Simulation summary

Crystal; Symmetry; Case; Functional; Polycrystalline Poisson's ratio ν (Hill average); Polycrystalline P-wave velocity [km/s]; Transverse sound velocity v_t of the polycrystalline aggregate [km/s]; θ_D from the mean sound velocity [K]; experimental value
zinc blende CdS; F-43m, cubic; -3.6% equibiaxial strain in (001); DFT-PBEsol; 0.391; 4.213; 1.785; 207.6; "unstrained CdS (P63mc): longitudinal speed of sound = 4.5 km/s (single crystal, 300 K, piezoelectrically active mode), Debye temperature = 210 K (300 K); unstrained CdS (hexagonal, P63mc): Poisson's ratio = 0.38 (293 K, polycrystal average from single-crystal data); unstrained CdS (hexagonal, point group 6mm, P63mc): transverse speed of sound = 1800 m/s (single crystal, shear mode)"